DFT results

We ran Meep, on r2SCAN+U on Mn₇RuO₁₆ (manganese ruthenium oxide) (Cmmm) and found that its extinction ratio of the wire grid at 365 nm is 26.5 dB and its wire-grid polarizer transmittance at 365 nm is 66 %.

When SrMg₃₀NiO₃₂ (strontium magnesium nickel oxide) (P4/mmm) is calculated with r2SCAN+U, the heat of formation is -2.9 eV atom⁻¹.